First-principles data

Compound & Symmetry & Case & Theory & Remark & Result \\
\hline
neutral Sn atom interacting with a neutral Bi atom in vacuum & - & energies in the center-of-mass system, collision at zero impact parameter, lowest state found & scalar-relativistic ωB97M-V & not checked against measurements & minimum internuclear distance at a collision energy of 300 eV 1.045 angstrom; minimum internuclear distance at a collision energy of 1000 eV 0.783 angstrom; minimum internuclear distance at a collision energy of 3000 eV 0.574 angstrom \\
combined attack of HF and H₃O⁺ in water that cleaves the Ti–N bond of the oxidized titanium nitride surface model Ti(OH)₃-NHTi(OH)₃ & - & 3 more waters included explicitly, 1 mol dm⁻³ etchant with its components already associated, metal first takes up the new ligand & ωB97M-V/C-PCM//B3LYP-D4 & this method missed its lab check; the metal has fewer neighbors than in many solids, so may react far more easily than its film; the metal may hold too few waters; ωB97M-V's barriers on metals are below measured ones; forms with a further bridge, which can be much lower, were left out & Δ‡G at 25 °C (greatest increase from the reactants or any preceding local minimum) 17.5 kJ/mol; log10(k_Eyring/s⁻¹) per bond at 25 °C with 1 mol/L pre-associated etchant 9.7 \\
α-cristobalite SiO2(101) with 4.9 single silanols per nm² & - & etch step (*NH)(*O)2SiF + CH3F(g) → (*NH)(*O)SiF2 + *OCH3 (CH3F breaking the Si-O back bond; NH in place of one of the site's O neighbours), 1.63 nm² cell & HSE06-D3(BJ)//r²SCAN+rVV10 with a CCSD(T) cluster correction & r2SCAN+rVV10 missed its lab check on barriers & activation energy from the adsorbed state 3.62 eV; saddle-point energy relative to the separated-reactant asymptote 3.21 eV; energy barrier for the reverse reaction 2.15 eV \\
RuCp2 adsorbed on bare Ge(100), with buckled dimers (p(2×2)) & - & molecular adsorption, coverage 0.78 nm⁻² & RPA@PBEsol//r²SCAN+rVV10 & not checked against measurements; partly dissociated, with a bond stretched by over 18% & adsorbate binding energy E_b (more negative = stronger binding) -1.15 eV \\
vacancy-compensated Sm-doped Pca2₁ Hf₀.₅Zr₀.₅O₂, Sm on 6.25% of cation sites and vacancies on 1.56% of O sites & - & fully relaxed (zero stress), one Hf₁₅Zr₁₅Sm₂O₆₃ SQS realization, single ferroelectric domain, Voigt axes 1 ∥ long lattice vector and 3 ∥ P counted from fluorite & r²SCAN & not checked against measurements & piezoelectric charge constant d33 -2.0 pm/V; piezoelectric charge constant d31 -3.2 pm/V; piezoelectric charge constant d32 -2.6 pm/V; piezoelectric charge constant d15 -3.7 pm/V; piezoelectric charge constant d24 7.5 pm/V; clamped-film piezoelectric coefficient d33,f along c -3.80 pm/V \\
amorphous In-Ga-Zn-O (In:Ga:Zn = 5:1:3) & - & In atom (bonded to 5 O; 2.88 Å from the defect) at interstitial H (charge +1; as a hydroxyl; nearest metals Zn at 2.4 Å, In at 2.7 Å, In at 2.9 Å, In at 2.9 Å and In at 2.9 Å) & LAK on r²SCAN geometries & such values missed their lab check, which had only other elements; a learned potential made the glass; includes a lasting rearrangement of the glass & ¹¹⁵In quadrupole coupling C_Q (eQV_zz/h) -290 MHz \\
amorphous In-Ga-Zn oxide (In:Ga:Zn = 2:1:1) & - & O vacancy (charge +1; the missing O was bonded to 1 In, 2 Ga and 1 Zn; nearest metals Ga at 1.8 Å, Ga at 1.9 Å, In at 2.2 Å, Zn at 2.2 Å and In at 3.7 Å) & r²SCAN & not checked against measurements; a learned potential made the glass; this form is never the stable one in HSE06 & standard deviation σ of the entire In, Ga and H hyperfine pattern in ESR 79.9 mT; square root of the second central moment of the full EPR spectrum due to In, Ga and H hyperfine interactions without the nucleus contributing most 32.5 mT; spin participation number divided by the number of atoms in the cell (N ≈ 170) 0.092 \\
short-circuited TiN(111)/Hf₀.₅Zr₀.₅O₂(001)/TiN(111) capacitor with a polar Pca2_1 film and Ti-terminated electrodes & - & 8 cation planes thick, ordered alloy, rock-salt TiN strained to fit the film, abrupt single-domain model, polarization counted from cubic fluorite, with 1 O added for each outermost cation at its top interface, polarized away from the top interface, planes counted from the interface that the polarization points away from & r²SCAN+rVV10 & not checked against measurements; the film became distorted at an interface & out-of-plane polar displacement of cations relative to anions in cation layer 7 0.16 angstrom \\
amorphous indium-gallium oxide (1:1 In:Ga) & - & O atom (of a hydroxyl; neighbours In at 2.11 Å (which has 5 O), In at 2.12 Å (6 O); H at 0.989 Å; 0.99 Å from the defect) at interstitial H (charge -1; as a hydroxyl; nearest metals Ga at 2.6 Å, In at 2.6 Å, In at 2.6 Å, In at 2.7 Å and In at 3.2 Å) & HSE06 on r²SCAN geometries & such values missed their lab check; a learned potential made the glass; it may ionize in a larger cell; metals trap two of the electrons, and in HSE06 such forms are almost never as stable as charge +1; the sign means little, as η is near 1 & C_Q(¹⁷O) 4.34 MHz; asymmetry η_Q of the quadrupole coupling tensor 0.95 \\
rutile SnO₂ & - & Na incorporated on the Sn sublattice (Na_{Sn}) & r²SCAN with HSE06 band edges & the host's gap may be too narrow; the carriers probably lie mostly on the host's atoms & (0/1-) charge transition level above the VBM 1.01 eV; (0/1-) charge transition level below the CBM 1.84 eV \\
reaction Al(CH3CH(CH3)O)(CH3)* → Al(CH3CH(CH3)O)* + CH3* on Al-terminated γ-TiAl(110) & - & - & harmonic transition-state theory on r²SCAN+rVV10//rev-vdW-DF2 & the same calculation in rev-vdW-DF2 missed its lab check on barriers; the slab's lower magnetic state isn't used & log10 of the forward rate coefficient in s⁻¹ at 200 °C 2.7; log10 of the forward rate coefficient in s⁻¹ at 300 °C 4.4; log10 of the forward rate coefficient in s⁻¹ at 400 °C 5.7; log10 of the reverse rate constant in s⁻¹ at 300 °C, per site at unit coverages 11.7 \\
interstitial H near Si₃N₄ on polar Al₀.₂₅Ga₀.₇₅N faces & - & 1.2 Å into the Al0.25Ga0.75N from interface 1, the metal face, (0001), of Al0.25Ga0.75N against Si3N4, bonded to 1 N at charge +1, bonded to 2 Al + 1 Ga at charge -1 & HISS & one site in one model; a metastable level in HSE06; the H stays a proton, with its electrons on the stack's own atoms; its depth differs with its charge; the same calculation in HSE06 missed its lab check & E_t − E_v (0/-1), Al₀.₂₅Ga₀.₇₅N 2.89 eV \\
O vacancy in a-In₂O₃ & - & N = 180 atoms, sample 6, E_F − E_CBM = 0, with respect to ½O₂ & r²SCAN & a learned potential made the glass; not checked against measurements; the neutral vacancy may ionise in a larger cell & minimum formation energy among the sites for charge 0 2.64 eV \\
NiAl & Pm-3m & Ni migration by the vacancy mechanism, self-diffusion & optB86b-vdW on r²SCAN geometries & not checked against measurements; an upper bound; activation energies built on it missed their lab check & migration barrier in all three dimensions 2.52 eV \\
gas-phase reaction ZrPh(NMe2)3 → Zr(NMe2)3 + Ph & - & - & a collision-limit estimate on ωB97M-V//PBE0-D3(BJ) & not checked against measurements & log10 of the upper limit to the high-pressure-limit rate constant (s⁻¹) at 200 °C -21.0; log10 of the upper limit to the high-pressure-limit rate constant (s⁻¹) at 300 °C -14.0; log10 of the upper limit to the high-pressure-limit rate constant (s⁻¹) at 400 °C -9.1 \\
amorphous Si3N4 with 4.3 F and 4.3 NH per nm² & - & HfCl4 adsorbed, 1.16 nm² cell, gas at 10 Pa & transition-state theory on optB88-vdW//r²SCAN+rVV10 & not checked against measurements; one patch of a glass that a learned potential made; the slab has a lower form & log10 of the equilibrium site occupancy (fraction of sites) by the intact molecule at 250 °C, neglecting reactions -4.3 \\
aqueous conversion of [NbO(NH2OH)(OH)3(H2O)] (distorted octahedral, singlet, ligand bound by 1 O on N, protonated at amine N) to [NbO(NH2O)(OH)2(H2O)2] (pentagonal bipyramidal, singlet, ligand bound by 1 O on N and 1 amine N) & - & balanced by liquid water; ligand, in any protonation state: hydroxylamine & ωB97M-V/SMD//B3LYP-D4 with no outer waters & not checked against measurements & standard-state Gibbs free energy change (25 °C) -4.7 kJ/mol \\
second transition state in the aqueous cleavage of the Si-N bond of Si(NHSiH3)3-NH2 (a cluster model of silicon nitride) by HO2⁻ (keeping its O-O bond) & - & 3 further explicit waters, etchant at 1 mol/L, associative path; at this point: H transfer & B3LYP-D4/C-PCM & - & Si(central)–N(leaving) bond length 1.833 angstrom; magnitude of the imaginary wavenumber 779 cm-1 \\
clean (111) facet of Cu & - & reaction Hf(NMe2)4 → C8H23HfN4* + H* (by C-H scission; Hf(NMe2)4 = tetrakis(dimethylamido)hafnium) at a full inhibitor layer of pivalic acid (bound by tBuCOOH → C5H9O2* + ½ H2; 3.4 per nm²), less one molecule per cell,, slab cell with a surface area of 1.48 nm² & optB88-vdW//r²SCAN+rVV10 & not checked against measurements; the inhibitors move aside, over an unknown barrier & ΔE‡ relative to the separated reactants -0.30 eV; activation barrier from the adsorbed state 1.02 eV \\
dmap adsorbed on Ni-terminated δ-Ni2Si(100) (axes b < a < c) & - & dmap: 1-dimethylamino-2-propoxide & rev-vdW-DF2 & this method missed its lab check & energy of formation from CH₄(g), H₂O(g), NH₃(g) and H₂(g) 2.61 eV \\
Si-I & - & Zr interstitial (Zrᵢ), charge 0, spin 1, about C3v symmetry, nucleus: Si with 4 Si at 2.33 to 2.49 Å and 1 Zr at 2.82 Å, 2.82 Å from the atom with the most spin, mean of 3 alike & r²SCAN on HSE06 geometries & the ground state is unsure; not fully relaxed & spin density integrated over the atom's Voronoi cell 0.071 electrons \\
gas-phase reaction PH2(OtBu) → PH2(OH) + Me2C=CH2 & - & - & transition-state theory on ωB97M(2)//PBE0-D3(BJ) & not checked against measurements & log10 of the high-pressure-limit unimolecular rate constant k∞ in s⁻¹ at 200 °C -10.9; log10 of the high-pressure-limit unimolecular rate constant k∞ in s⁻¹ at 300 °C -6.4; log10 of the high-pressure-limit unimolecular rate constant k∞ in s⁻¹ at 400 °C -3.3 \\
m-HfO₂ & - & Ru incorporated on the Hf sublattice (Ru_{Hf}), charge +2, spin 1, about C1 symmetry, nucleus: O with 1 Ru at 2.11 Å, 3 Hf at 2.21 to 2.29 Å and 2 O at 2.38 to 2.39 Å, 2.11 Å from the atom with the most spin & HSE & - & ¹⁷O A-tensor eigenvalue of smallest magnitude -1.51 MHz; ¹⁷O HFC principal value A_ii (second largest in magnitude) -3.92 MHz; largest-magnitude principal value of the ¹⁷O hyperfine tensor 14.1 MHz; core-polarization contribution to the ¹⁷O isotropic hyperfine coupling constant -3.58 MHz \\
gaseous VI⁻ & - & quartet, anion of: vanadium monoiodide & r²SCAN-D4//ωB97X-D3(BJ) & a ground state's spin is unsure & electronic energy difference (sextet minus quartet) -0.22 eV \\